{"formula": "ligand redistribution NbBr5(g) + SiCl4(g) → NbBr4Cl(g) + SiBrCl3(g)", "xc": "ωB97X-D3(BJ)", "length of the newly formed Nb–Cl bond in the first product [Å]": 2.30, "first-product Mayer bond order for the newly created Nb–Cl bond": 1.14, "Hirshfeld stockholder charge on the first product's niobium atom [e]": 0.63, "r(Si–Br) for the bond formed in the second product [Å]": 2.18, "second-product Mayer bond order for the newly created Si–Br bond": 1.25, "net charge on Si in the second product from Hirshfeld population analysis [e]": 0.32}